DFT results

rhombohedral Ti3Sc4O12 (space group R-3, no. 148); SevenNet-0+D3(BJ) (machine-learned potential); energy of formation -3.37 eV per atom
orthorhombic Ag2ZnSnS4 (silver zinc tin sulfide) (space group Pmn2_1, no. 31), point defect As_S (site 1 of 3), 1 in 16; DFT-PBEsol; net spin moment of the cell 0.925 μB; largest spin moment on one atom 0.154 μB
hexagonal SiSn (space group P6_3mc, no. 186), (10-10) surface, 3.7 Å film, hydrogen-capped; DFT-PBE; distance between the film's outermost nuclei other than H 1.171 Å; shortest distance between two atoms other than H 2.593 Å
TiSi2-type titanium digermanide; DFT-r2SCAN; density of states within about 0.4 eV of the Fermi level 0.365 states/eV per atom
tetragonal NiCoSi4 (space group P4/mmm, no. 123); DFT-PBEsol; lattice constant a 3.771 Å; lattice constant c 5.332 Å
ZnSnCTe (space group R3m), (11-20) surface, 7.6 Å film; WC; ionization potential 4.90 eV
monoclinic SnGe2SiO8 (space group P2, no. 3), neutral point defect v_Ge (site 2 of 2), 24-atom cell; DFT-HSE06; calculated widest gap near the Fermi level 1.488 eV; calculated gap between filled and empty levels 1.149 eV; net spin moment of the cell 4 μB; largest spin moment on one atom 0.731 μB
collapsed tetragonal Ca122, (101) surface, 7.3 Å film; DFT-PBEsol (remark: doubtful); surface energy 1.65 J/m²
tetragonal PbZrSr2O6 (space group P4/mbm, no. 127); vdW-DF-cx (remark: doubtful: it includes the strain energy of another functional's geometry); energy of formation -2.82 eV per atom
BiSbSeTe2, isolated sheet; r²SCAN+D3(BJ) (remark: doubtful); electron affinity 4.45 eV
Cd3Se2Te (space group P3m1), (11-20) surface, 6.6 Å film; DFT-PBE; calculated smallest direct gap 1.541 eV
orthorhombic Cu3Ba2YO7 (space group Pmmm, no. 47), neutral point defect v_Ba, 26-atom cell; DFT-PBE (remark: doubtful); density of states within about 0.4 eV of the Fermi level 0.526 states/eV per atom